Computed values

AlIn3 (I4/mmm) by DFT (PBEsol) → electronic DOS in a window of about ±0.4 eV centered on the Fermi energy 0.425 states/eV per atom, maximum zone-centre vibrational frequency of the computational cell 153.1 1/cm
Rb2PtSi2 (P-3m1) by DFT (PBEsol) → lowest zone-center optical phonon frequency (negative if imaginary) 15.14 1/cm
WMoCV (P3m1) by MACE-MPA-0 (machine-learned potential) → volume per atom 13.2 Å^3/atom
Heusler ScCu2In (Fm-3m) by DFT (PBEsol) → electronic DOS in a window of about ±0.2 eV centered on the Fermi energy 0.366 states/eV per atom, mean magnitude of the group velocity on the Fermi surface 5.971 10⁵ m/s, VRH shear modulus G 52.31 GPa, Young's modulus (Voigt–Reuss–Hill average) 136.2 GPa, C11 150.6 GPa, C12 96.46 GPa